## bare Cu(111), (cyclopentadienyl)tris(dimethylamido)hafnium adsorbed on a full inhibitor layer of octylphosphonic acid (bound by OctPO3H2 → PC8H18O3* + ½ H2; 5.4 per nm²), 1.48 nm² cell, gas at 10 Pa
transition-state theory on r²SCAN+rVV10 results
remark: not checked against measurements; with estimated vibrations
log10 of the equilibrium site occupancy (fraction of sites) by the intact molecule at 250 °C, neglecting reactions: -10.7